Computed values

Crystal & Symmetry & System & Functional & Remark & Result \\
\hline
gaseous SnMe3(NEt2)⁻ & - & doublet, anion of: (diethylamido)trimethyltin & ωB97X-D3(BJ) & the ion is at best metastable & largest C-Sn-N angle 166 degrees \\
unfunctionalized a-InGaZnO$_{4}$ & - & reaction H2O → OH* + H* (dissociative adsorption), slab area 1.16 nm² per cell & r²SCAN+rVV10 & one patch of a glass that a learned potential made & calculated gap of the thin slab with its surface states (before the step) 1.92 eV; calculated gap of the thin slab with its surface states (at the transition state) 1.98 eV; calculated gap of the thin slab with its surface states (with the products adsorbed) 1.83 eV \\
clean Mo(110) & - & MoO2Cl2 adsorbed on a full inhibitor layer of 1,2,4-triazole (bound by triazole → C2H3N3*; 2.6 per nm²), 1.54 nm² supercell, gas pressure 10 Pa & transition-state theory on rev-vdW-DF2//r²SCAN+rVV10 & not checked against measurements; with estimated vibrations & log10 of the equilibrium fractional coverage by the intact molecule, ignoring reactions (400 °C) 0.0 \\
sublimation 1/2 Zn2(C10H14NO)2(Et)2(s) → ZnC12H19NO(g) (C10H14NO has SMILES Cc1cccc(CC(C)(C)[O-])n1) & - & molecular crystal, space group P1, 1 formula unit per primitive cell & rev-vdW-DF2 & this method missed its lab check on differences between like compounds; this functional's sublimation energies depend on the pseudopotentials & static sublimation energy (no vibrations) 156.9 kJ/mol; sublimation enthalpy at 298 K (estimated as the static energy minus 2RT) 151.9 kJ/mol \\
surface reaction AlBrI* → AlI* + Br* on the Al-terminated γ-TiAl(110) surface & - & - & harmonic transition-state theory on RPBE//rev-vdW-DF2 & - & log10 of the forward rate constant in s⁻¹ (200 °C) 9.3; log10 of the forward rate constant in s⁻¹ (300 °C) 9.8; log10 of the forward rate constant in s⁻¹ (400 °C) 10.2; log10 of the backward rate constant in s⁻¹ (300 °C, per site at unit coverages) 11.2 \\
reaction Si$_{2}$H$_{4}$(g) → 2 SiH$_{2}$(g) & - & parent molecule: disilene & CCSD(T)//ωB97X-D3(BJ) & not checked against measurements & bond dissociation energy at 0 K 2.56 eV \\
monoclinic gallium oxide & - & $\mathrm{Zn_{Ga}}$ center, charge 0, spin 1/2, on the Ga site with 4 O at a mean 1.84 Å, about Cs symmetry, nucleus: Ga with 6 O at 1.88 to 2.10 Å, 4.35 Å from the atom with the most spin, mean of 2 alike & PBEsol on HSE06 geometries & the sign means little, as η is near 1 & quadrupole coupling eQVzz/h of ⁶⁹Ga 15.4 MHz \\
4-atom W cluster on bare β-Si$_{3}$N$_{4}$(0001) & - & energetically preferred 3D or upright adsorption geometry & r²SCAN+rVV10 & the surface is metastable, as it has a lower form & shortest W-W distance within the cluster 2.49 Å; shortest distance to a surface N atom 1.99 Å; net Bader charge on the cluster 2.06 e; net Hirshfeld spin moment on the cluster 0.0 μB; adhesion energy against the free cluster frozen in this shape (positive if bound) 13.75 eV \\
bare CoSi2(111), ending in a Si-Co-Si trilayer & - & surface Si atom (bonded to 3 Co and 3 Si, and to C of the adsorbate; level with the adsorbate-free surface's top heavy atom) beside reacted CF3 (split into CF2 (on Co and Si) and F (on Si)), coverage 0.91 per nm² & PBEsol ΔSCF on r²SCAN+rVV10 geometries & its lab check passed, but had no case like this; other products may be lower & core-level Si 2p3/2 binding energy (from the Fermi level, calibrated to one measured line) 99.16 eV; core-level Si 2p3/2 binding-energy shift (relative to the substrate's own line) -0.41 eV \\
C dangling bond (backed by three Si) with added NH2 near the interface of SiO2 on the polar faces of 4H-SiC & - & 0.9 Å into the 4H-SiC from its (000-1) carbon-face interface with SiO$_{2}$ (interface 2) & r2SCAN & one site in one model; the site was built around H, so may be tight; a lower structure may be missing; not checked against measurements & passivation reaction energy (negative if exothermic) exchanging atoms with N2 molecules and H2 molecules (Fermi level at mid-gap of 4H-SiC) -1.26 eV; passivation reaction energy (negative if exothermic) from NH3, releasing 1/2 H2 (Fermi level at mid-gap of 4H-SiC) -0.27 eV \\
polar orthorhombic HfO$_{2}$ with Ce substituting for 6.25% of the cations & - & epitaxially strained to the (111) plane of the polar phase at -2% biaxial strain, in its own lowest-energy orientation, single Hf$_{30}$Ce$_{2}$O$_{64}$ SQS & r²SCAN+rVV10 & not checked against measurements & shortest edge of the pseudocubic cell 5.022 Å; middle edge of the pseudocubic cell 5.040 Å; longest edge of the pseudocubic cell 5.201 Å \\
B20 CoSi(001) / 4 atomic planes of bcc Ta(110) / B20 CoSi(001) junction & - & lowest layer named first, shared in-plane supercell holding 5:12:5 surface cells, peak strain 3.2%, angle between close-packed rows across the lower interface 8°, across the upper 8° & PBEsol & the same calculation in r2SCAN missed its lab check; an idealized interface & work of adhesion (between the Ta and the upper CoSi) 4.17 J/m² \\
dried amorphous SiO2, with strained, exposed Si and 1.4 free OH per nm² & - & N atom (bonded to 2 C and Hf; one of 2 alike) of intact adsorbed Hf(NEtMe)4, coverage 0.69 per nm² & r²SCAN+rVV10 & one small patch, and a learned potential made the glass; the surface is metastable, as it has a lower form; at best metastable, as a reacted form is lower & shortest bond length N-C 1.45 Å; longest bond length N-C 1.46 Å; bond length N-Hf 2.04 Å; height above the adsorbate-free surface's top heavy atom 2.2 Å \\
the reaction RhCl3* → RhCl2* + Cl* on Si-terminated MnP-type RhSi(011) (axes b < a < c) & - & - & harmonic transition-state theory on optB88-vdW//rev-vdW-DF2 & the same calculation in rev-vdW-DF2 missed its lab check on barriers; the barrier may be too low, as DFT didn't follow the whole path; it probably has a faster way to split & log10 of the forward rate constant in s⁻¹ (200 °C) 8.7; log10 of the forward rate constant in s⁻¹ (300 °C) 9.5; log10 of the forward rate constant in s⁻¹ (400 °C) 10.0; log10 of the backward rate constant in s⁻¹ (300 °C, per site at unit coverages) 2.1; log10 of the reaction probability per collision from the gas (300 °C) 0.0 \\
reaction Al(dmap)(CH3)* → Al(dmap)* + CH3* on Al/Ni-terminated NiAl(110) & - & dmap: 1-dimethylamino-2-propoxide & RPBE//rev-vdW-DF2 & this method puts whole depositions too far uphill & reaction energy (each species adsorbed separately) 0.63 eV \\
scandium monosilicide & Cmcm & (131)-oriented surface, outer planes as cut: Sc/Si/Si/Sc at depths of 0.0/0.3/0.4/0.7 Å, axes: 4.0 × 9.9 × 3.7 Å & RPBE//rev-vdW-DF2 & not checked against measurements & surface energy 1.32 J/m2 \\
diamond cubic silicon & - & $\mathrm{Al_{Si}}$–$\mathrm{V_{Si}}$ pair, total spin moment of 1 μB in the 0 charge state and 2 μB in the -1 charge state & HISS & the spin is unsure; such barriers missed their lab check, and real ones can be far lower & classical capture barrier from the configuration-coordinate curves (electron capture at charge 0) 1.48 eV; Marcus capture barrier (electron capture at charge 0) 0.43 eV; Marcus capture barrier (hole capture at charge -1) 0.27 eV \\
amorphous phase of In-Ga-Zn-O with 1:3:2 cation stoichiometry & - & Zn atom (neighbours O at 2.01, 2.02, 2.07, 2.13 and 2.25 Å; nearest metal Zn at 2.68 Å), quenched, defect-free, sample ID 4 & HSE06 ΔSCF on r²SCAN geometries & not checked against measurements; a learned potential made the glass & core-level Zn 2p binding-energy shift (relative to its element's mean in the defect-free film) -0.20 eV \\
amorphous phase of In-Ga-Zn-O with 2:1:1 cation stoichiometry & - & O atom (of a hydroxyl; neighbours In at 2.15 Å (which has 5 O), In at 2.25 Å (5 O), In at 2.35 Å (4 O); H at 0.981 Å; 0.98 Å from the defect) at interstitial H (charge -1; as a hydroxyl; nearest metals In at 2.5 Å, In at 2.7 Å, Zn at 2.7 Å, In at 2.8 Å and Ga at 3.0 Å) & HSE06 ΔSCF on r²SCAN geometries & a learned potential made the glass; metals trap two of the electrons, and in HSE06 such forms are almost never as stable as charge +1; includes a lasting rearrangement of the glass; without the cell's charged background, about 0.2 eV higher per unit of positive charge & core-level O 1s binding-energy shift (relative to its element's mean in the defect-free film) 1.71 eV \\
a free-standing (001) film of 6 cation layers cut from monoclinic (P21/c) Hf0.5Zr0.5O2 & - & Hf and Zr in alternate planes, with 2 × (O replaced by 2 F) on each face per 27 Å² cell & HSE06 on r²SCAN+rVV10 geometries & this method missed its lab check; the k-mesh can miss a band edge & ionisation energy (from the bulk band edge, mean of both faces) 10.27 eV \\
Ta(NMe2)5 adsorbed on bare W(110) & - & coverage 0.88 per nm², intact & r²SCAN+rVV10 & partly dissociated, with a bond stretched by over 18%; at best metastable, as a reacted form is lower in r2SCAN+rVV10 & net Bader charge on the adsorbate -0.89 e; work function change on adsorption -1.89 eV \\
CHNH$_{2}$–TiSi$_{2}$(131) adsorption system (Strukturbericht C54 substrate, Si/Ti termination, Miller indices in the a < b < c setting) & - & - & rev-vdW-DF2 & - & shortest bond from adsorbate C to surface Si 1.86 Å; shortest bond from adsorbate C to surface Ti 2.22 Å; shortest bond from adsorbate N to surface Ti 2.17 Å; C-H bond length within the adsorbate 1.12 Å; C-N bond length within the adsorbate 1.46 Å; N-H bond length within the adsorbate 1.02 Å \\
Σ29 (520)[001] symmetric tilt grain boundary in CsCl-type IrAl & - & - & r2SCAN & not checked against measurements & work of separation 3.54 J/m² \\
B20 PtAl & P2$_{1}$3 & - & rev-vdW-DF2 & - & shortest Al-Al distance 3.032 Å; shortest Al-Pt distance 2.616 Å; shortest Pt-Pt distance 3.031 Å \\
amorphous phase of In-Ga-Zn-O with 10:1:1 cation stoichiometry & - & In atom (with a share of the trapped electrons; neighbours O at 2.10, 2.12, 2.20, 2.30 and 2.39 Å; nearest metal In at 3.15 Å; 2.09 Å from the defect) at an O vacancy (charge 0; the missing O was bonded to 3 In; nearest metals In at 1.7 Å, In at 2.1 Å, In at 2.1 Å, In at 3.1 Å and In at 3.6 Å) & r²SCAN ΔSCF & not checked against measurements; a learned potential made the glass & core-level In 3d binding-energy shift (relative to its element's mean in the defect-free film) 0.02 eV \\
wurtzite GaN with Li on 2.08% of the cation sites and Ti on 4.17% of the cation sites & - & stress-free, one quasi-random Ga45Ti2LiN48 cell & HSE06 & the same calculation in r2SCAN+rVV10 missed its lab check & optical permittivity perpendicular to c 5.20; optical permittivity along c 5.35 \\
conversion of the ring species cyclo[C(CHCH$_{2}$)CCHCHCH]* to cyclo[C(CHCH$_{2}$)CCCHCH]* with release of H* onto Ru(10-15) & - & - & harmonic transition-state theory on rev-vdW-DF2 & this method missed its lab check on barriers & log10 of the forward rate constant in s⁻¹ (200 °C) 6.5; log10 of the forward rate constant in s⁻¹ (300 °C) 7.7; log10 of the forward rate constant in s⁻¹ (400 °C) 8.6; log10 of the backward rate constant in s⁻¹ (300 °C, per site at unit coverages) 6.7 \\
the gas-phase dissociation Hf(OEt)3 → Hf(OEt)2 + OEt & - & - & B2GP-PLYP-D3(BJ)//ωB97X-D3(BJ) & not checked against measurements; a structure keeps a stray imaginary mode & bond dissociation energy at 0 K 4.90 eV \\
CH$_{2}$OH(ads) → CHOH(ads) + H(ads) on hexagonal MoSi$_{2}$(10-11) (Si termination) & - & - & rev-vdW-DF2 & - & C-H distance in the transition state (breaking bond) 1.70 Å; magnitude of the transition state's imaginary frequency (rigid slab) 822 cm-1; net Bader charge on the adsorbate in the transition state -0.87 e; zero-point correction to the forward barrier -0.18 eV \\
the reaction Rh(Me-amd)(CO)2* → Rh(CH3NC(CH3)NCH2)(CO)2* + H* on Rh(111) & - & Me-amd: N,N'-dimethylacetamidinate & harmonic transition-state theory on RPBE//rev-vdW-DF2 & - & log10 of the forward rate constant in s⁻¹ (200 °C) 10.9; log10 of the forward rate constant in s⁻¹ (300 °C) 11.5; log10 of the forward rate constant in s⁻¹ (400 °C) 11.9; log10 of the reaction probability per collision from the gas (300 °C) -0.7 \\
the gas-phase dissociative ionization e⁻ + c-C5H10 → C5H9 (SMILES [CH]1CCCC1) + H⁺ + 2 e⁻ & - & parent molecule: cyclopentane & ωB97M-V//ωB97X-D3(BJ) & - & thermochemical threshold energy at 0 K 17.51 eV \\
monoclinic hafnium oxide & - & $\mathrm{Ni_{Hf}}$ center, total spin moment of 1 μB in the -1 charge state and 2 μB in the -2 charge state & HSE06 & the spin is unsure; such values missed their lab check & emission width at 0 K (electron capture at charge -1) 0.61 eV \\